First-principles data

DD-r²SCAN run on ferroelectric orthorhombic HfO2, Hf vacancy defect (VHf), overall spin moment 1 μB when the defect charge is -3, 0 μB when it is -4, metastable arrangement when it is -4 (remark: one charge is never the lowest (negative U)) finished: (3-/4-) thermodynamic transition level above the valence band edge = 2.38 eV, (3-/4-) thermodynamic transition level below the conduction band edge = 4.50 eV
ωB97X-D3(BJ) run on gaseous SiCl3(O2CH), name: trichloro(formato)silane finished: zero-point energy = 0.828 eV, ω_min (harmonic) = 76 cm⁻¹, highest vibrational frequency in the harmonic approximation = 3098 cm⁻¹
PBEsol (partly with r²SCAN force constants) + T-matrix and Boltzmann transport run on 4H-CSi, Nb substituting for Si (NbSi), polytype 4H, cubic (k) Si site, charge state +1, N_def = 1E20 cm^-3, carrier scattering of phonons omitted (remark: the same calculation in r2SCAN missed its lab check on dopants that give free carriers; the defect's scattering is probably a little low; from a small supercell, whose images affect the defect strongly) finished: lattice thermal conductivity perpendicular to the c axis at 300 K = 167 W/(m·K), lattice contribution to the thermal conductivity in the c direction at 300 K = 145 W/(m·K)
r²SCAN+rVV10//rev-vdW-DF2 run on CCCH2O(a) → CH2CC(a) + O(a) on the Cu(111) facet (remark: the same calculation in rev-vdW-DF2 missed its lab check) finished: activation energy from the adsorbed reactant = 0.91 eV
G0W0 from r²SCAN + r²SCAN+rVV10 relaxation energies run on molybdenite (MoS2) in #194, Al substituting for Mo (AlMo) (remark: a charge may not be stable; a lower state may be missing; a doubtful quasiparticle; not converged with the cell's size; not checked against measurements) finished: (2-/3-) thermodynamic transition level above the valence band edge = 1.53 eV
transition-state theory on r²SCAN+rVV10 run on bare Mo(110), reaction Hf(NMe2)4 → Hf(NMe2)3* + NMe2* (Hf(NMe2)4 = tetrakis(dimethylamido)hafnium) at a full inhibitor layer of acetylacetone (enol) (bound by Hacac → C5H7O2* + ½ H2; 3.3 per nm²), less one molecule per cell,, 1.54 nm² cell, gas at 10 Pa (remark: not checked against measurements; an unconfirmed saddle; with estimated vibrations) finished: log10(A / s⁻¹) for the reaction from the adsorbed state at 250 °C = 9.0, log10 of the surface reaction rate constant relative to the adsorbed state, k in s⁻¹, T = 250 °C = -1.5
r²SCAN-D4/SMD//B3LYP-D4 with no outer waters run on aqueous conversion of [MoF6(H2O)] (capped trigonal prismatic, singlet) to [MoF6] (octahedral, singlet), reaction balanced with liquid water (remark: not checked against measurements) finished: standard Gibbs energy change (ΔG°, 25 °C) = 0.5 kJ/mol
r²SCAN+rVV10 run on Al/P-codoped Hf0.5Zr0.5O2 in the antipolar Pbca phase, 9.38 cation% Al and 9.38 cation% P, 0 GPa, Hf13Zr13Al3P3O64 quasirandom supercell, single configuration finished: P effective coordination number = 3.9, average first-shell bond length of P = 1.562 Å, O effective coordination number = 2.8, average first-shell bond length of O = 1.997 Å
PBEsol (partly with r²SCAN force constants) + T-matrix and Boltzmann transport run on alpha-BeO, H in an interstitial position (H_i), -1 charge state, 1 × 10²⁰ defects per cm³, excluding phonon scattering by free carriers (remark: the same calculation in r2SCAN missed its lab check on dopants that give free carriers; the defect's scattering is probably a little low) finished: avg. phonon-defect scattering rate (ΔIFC only, f = 3 THz) = 0.63 ns⁻¹, avg. phonon-defect scattering rate (ΔIFC only, f = 4 THz) = 1.9 ns⁻¹, avg. phonon-defect scattering rate (ΔIFC only, f = 6 THz) = 9.3 ns⁻¹, avg. phonon-defect scattering rate (ΔIFC only, f = 8 THz) = 36 ns⁻¹, avg. phonon-defect scattering rate (ΔIFC only, f = 12 THz) = 120 ns⁻¹, avg. phonon-defect scattering rate (ΔIFC only, f = 16 THz) = 110 ns⁻¹
binary-encounter-Bethe (BEB) theory on Hartree-Fock orbitals with an ωB97M-V threshold run on gaseous Hf(MeCp)Me, name: methyl(methylcyclopentadienyl)hafnium (remark: not checked against measurements; Hartree-Fock's electronic state may differ from DFT's; spin-contaminated) finished: ⟨σ_ion v⟩ for Maxwellian electrons at kT_e = 2 eV = 2.4e-15 m³/s, ⟨σ_ion v⟩ for Maxwellian electrons at kT_e = 3 eV = 1.1e-14 m³/s, ⟨σ_ion v⟩ for Maxwellian electrons at kT_e = 5 eV = 4.8e-14 m³/s, ⟨σ_ion v⟩ for Maxwellian electrons at kT_e = 10 eV = 1.9e-13 m³/s
r²SCAN-D4/SMD//B3LYP-D4 run on aqueous cleavage of the Al-O bond of [Al(OH)3-OSi(OH)3]⁻ (a cluster model of a silicate of Al) by H2O2 (keeping its O-O bond), 3 added explicit waters, c(etchant) = 1 mol/L, via initial addition of the new group to the metal (remark: this method missed its lab check; in ωB97M-V/SMD it lies below a neighboring minimum, so is no barrier from that side; includes the metal's uptake of water; the metal may hold too few waters; forms with a further bridge, which can be much lower, were left out) finished: Gibbs free energy change from the isolated reactants to transition state 3 (aluminum–oxygen bond scission) at 25 °C = 39.8 kJ/mol
GGA-PBEsol run on Al_3 adsorbed on F-covered α-cristobalite SiO2(101) (4.9 F/nm²), lowest-energy isomer identified, without surface reaction (remark: the same calculation in r2SCAN+rVV10 missed its lab check; rests on an intact structure that is metastable against reacting with the surface) finished: −E_form per atom of the adsorbed cluster, relative to isolated adatoms (positive = stable) = 1.37 eV, binding energy of one atom to the rest of the adsorbed cluster, relative to an isolated adatom (positive if bound) = 2.56 eV, per-atom energy with the bulk metal as zero = 2.27 eV, E_bind per atom, free-atom reference (positive = stable) = 1.53 eV